First-principles data

c-In2O3, v(In)–N(O) complex, q = +1, S = 1/2, 6-fold coordinated In site with a mean O–In distance of 2.19 Å, approximate C1 symmetry | r2SCAN on HSE06 geometries (remark: this charge is never the stable one) | summed spin population Σρ(In): 0.03 electrons | summed spin population Σρ(N): 0.70 electrons | summed spin population Σρ(O): 0.27 electrons
rutile SnO2 (space group P42/mnm), In on Sn's site next to In on Sn's site, charge 0, spin 1, about Cs symmetry | r2SCAN on HSE06 geometries | summed spin population Σρ(In): -0.01 electrons | summed spin population Σρ(O): 2.05 electrons | summed spin population Σρ(Sn): -0.04 electrons
cubic InP (space group F-43m), P(In)–N(P) complex, spin-1/2 defect with charge +1 in a roughly C_3v configuration | DD-PBE0 on HSE06 geometries (remark: this charge is never the stable one) | summed spin population Σρ(In): -0.01 electrons | summed spin population Σρ(N): 0.79 electrons | summed spin population Σρ(P): 0.22 electrons
diamond cubic Si (space group Fd-3m), S(Si)–In(Si) complex, spin-1/2 defect with charge 0 in a roughly C_3v configuration | HSE06 (remark: probably depends on the cell's size) | summed spin population Σρ(In): 0.02 electrons | summed spin population Σρ(S): 0.04 electrons | summed spin population Σρ(Si): 0.94 electrons